{"formula": "CeIrIn", "sg": "P-62m", "xc": "r2SCAN", "N(EF) including spin-orbit coupling [per eV per atom]": 1.26}
{"formula": "BaMg4AuZn2", "sg": "R-3m", "xc": "r2SCAN", "N(EF) including spin-orbit coupling [per eV per atom]": 0.45}
{"formula": "Ta4GaC2As", "sg": "P-6m2", "xc": "r2SCAN", "N(EF) including spin-orbit coupling [per eV per atom]": 0.28}
{"formula": "Pd7Pt2Bi2", "sg": "Imm2", "xc": "r2SCAN", "N(EF) including spin-orbit coupling [per eV per atom]": 0.72}
{"formula": "HfCoIn", "sg": "Cmcm", "xc": "r2SCAN", "N(EF) including spin-orbit coupling [per eV per atom]": 0.39}
{"formula": "Pt9AgZn2", "sg": "P4/mmm", "xc": "r2SCAN", "N(EF) including spin-orbit coupling [per eV per atom]": 0.79}
{"formula": "Tl8HgO4", "sg": "C2/m", "xc": "r2SCAN+rVV10", "N(EF) including spin-orbit coupling [per eV per atom]": 0.015}
{"formula": "Ta10Ge6B", "sg": "P-31m", "xc": "r2SCAN", "N(EF) including spin-orbit coupling [per eV per atom]": 0.38}
{"formula": "CoIr5", "sg": "P-62m", "xc": "r2SCAN", "N(EF) including spin-orbit coupling [per eV per atom]": 0.89, "cohesive energy per atom with spin-orbit coupling (SOC) [eV per atom]": 6.03}
{"formula": "HfCrMn", "sg": "Imma", "xc": "r2SCAN", "N(EF) including spin-orbit coupling [per eV per atom]": 0.77, "cohesive energy per atom with spin-orbit coupling (SOC) [eV per atom]": 4.31}
{"formula": "SrPt3Al2", "sg": "P6/mmm", "xc": "r2SCAN", "N(EF) including spin-orbit coupling [per eV per atom]": 0.20}
{"formula": "Sr2Ca3Au2", "sg": "C2/m", "xc": "r2SCAN", "N(EF) including spin-orbit coupling [per eV per atom]": 0.75}
{"formula": "HfPd4Al3", "sg": "R-3m", "xc": "r2SCAN", "N(EF) including spin-orbit coupling [per eV per atom]": 0.44}
{"formula": "Ni2PtSe4", "sg": "P-1", "xc": "r2SCAN", "N(EF) including spin-orbit coupling [per eV per atom]": 0.53}
{"formula": "Ta2Co3Ni3", "sg": "Pmmm", "xc": "r2SCAN", "N(EF) including spin-orbit coupling [per eV per atom]": 0.53, "cohesive energy per atom with spin-orbit coupling (SOC) [eV per atom]": 5.53}
{"formula": "Ba2Zn2Sb3", "sg": "C2/m", "xc": "r2SCAN+rVV10", "N(EF) including spin-orbit coupling [per eV per atom]": 0.03}
{"formula": "Sc8P3Te4Se", "sg": "R-3m", "xc": "r2SCAN", "N(EF) including spin-orbit coupling [per eV per atom]": 0.42}
{"formula": "La6Bi3Te2Se", "sg": "C2/m", "xc": "r2SCAN+rVV10", "N(EF) including spin-orbit coupling [per eV per atom]": 0.45}
{"formula": "Hf6FeCo5", "sg": "Immm", "xc": "r2SCAN", "N(EF) including spin-orbit coupling [per eV per atom]": 0.38, "cohesive energy per atom with spin-orbit coupling (SOC) [eV per atom]": 5.71}
{"formula": "MnIr5Ga4", "sg": "P4/mmm", "xc": "r2SCAN", "N(EF) including spin-orbit coupling [per eV per atom]": 0.17}
{"formula": "Sr2PtSn6", "sg": "Amm2", "xc": "r2SCAN", "N(EF) including spin-orbit coupling [per eV per atom]": 0.38}
{"formula": "Ba3Bi2CdO9", "sg": "P-3m1", "xc": "r2SCAN", "N(EF) including spin-orbit coupling [per eV per atom]": 0.08}
{"formula": "La2NiRh4Sn3", "sg": "P-4m2", "xc": "r2SCAN", "N(EF) including spin-orbit coupling [per eV per atom]": 0.62}
{"formula": "MgPt5Au2", "sg": "I4/mmm", "xc": "r2SCAN", "N(EF) including spin-orbit coupling [per eV per atom]": 0.83}